reaction SiH(CH3)3* → SiH(CH3)2* + CH3* on Ir(111) precovered with 2.5 Me-amd per nm², 1.61 nm² cell, Me-amd: N,N'-dimethylacetamidinate
functional: RPBE//rev-vdW-DF2
energy of the transition state relative to the gas-phase reactant: 3.41 eV

(111) surface of silicon with one Cl atop every top-layer Si atom, etch step (*Si)2SiCl2 + H(g) → (*Si)SiHCl2 + *Si• (H• breaking the Si-Si back bond; once the site has reacted with 1 Cl2), 1.15 nm² cell
functional: HSE06-D3(BJ)//r2SCAN+rVV10
remark: not checked against measurements; an adsorbed atom starts beneath the surface; includes the strain of a crowded layer
adsorption energy before reaction (negative if bound): -0.03 eV

monoclinic HfO2 (-111) surface after fluorination (18.3 × 10¹⁴ F atoms/cm²), surface Hf atom (bonded to 4 F and 4 O; 2.2 Å below the adsorbate-free surface's top heavy atom) beside intact adsorbed XeF2, coverage 0.76 per nm²
functional: r2SCAN ΔSCF on r2SCAN+rVV10 geometries
remark: its lab check passed, but had no case like this; the surface is metastable, as it has a lower form; a bond of the surface opens; less sure for a transition metal in a compound
core-level Hf 4f7/2 binding-energy shift (relative to the substrate's own line): 0.99 eV
initial-state part of the Hf 4f7/2 shift (relative to the substrate's own line): 0.65 eV
final-state (screening) part of the Hf 4f7/2 shift (relative to the substrate's own line): 0.34 eV

wurtzite gallium mononitride, pair made of an Al substitutional on Ga and a vacancy on the Ga sublattice, charge -2, C1 symmetry, local vibrational mode: the 2nd highest of 5 found about its light atoms, mostly of atoms other than the defect's Al
functional: HSE06 at r2SCAN's lattice
remark: may lie within the host's longitudinal optical band
harmonic wavenumber: 761 cm-1